First-principles data

Compound	Symmetry	System	Theory	Magnetic moment per atom [μB per atom]	measured
rhombohedral Mn$_{3}$SnN	R-3m	(0001)-plane biaxial strain: +0.5%	LAK	0.00	unstrained Mn3SnN (perovskite, Pm-3m): saturation moment per atom 0.396 μB (ferromagnetic, per Mn atom)